Simulation summary

SevenNet-0 (machine-learned potential) run on CaNbNO2 [I4cm] finished: ω_max(Γ) of the simulation cell = 892.9 cm⁻¹